Calculated properties

- dication [Mn(C$_{2}$H$_{8}$N$_{2}$)$_{2}$(H$_{2}$O)$_{2}$]²⁺ in water, octahedral, sextet, ligand bound by 4 amine N; ligand, in any protonation state: ethylenediamine: B3LYP-D4/C-PCM with no outer waters minimum Mn–N_amine distance 2.265 Å, maximum Mn–N_amine distance 2.276 Å, shortest Mn–O(water) distance 2.281 Å, longest Mn–O(H2O) bond 2.286 Å